Calculations on HIrS2 (Pmn21) with DFT-LDA yield a directionally averaged hole effective mass (harmonic mean) of 0.237 m0.
With DFT-LDA, we obtain for fergusonite YNbO4 (C2/c) (+2.25% shear strain between [100] and [010]) a directionally averaged hole effective mass (harmonic mean) of 1.706 m0.
With r²SCAN+D3(BJ), we obtain for C4H8N10O8 (P-1) (at p = 3 GPa) (remark: doubtful) a directionally averaged hole effective mass (harmonic mean) of 3.740 m0.
With BEEF-vdW, we obtain for Ag2CuPO4 (P1) (-1.6% uniaxial deformation along [001]) a directionally averaged hole effective mass (harmonic mean) of 2.615 m0.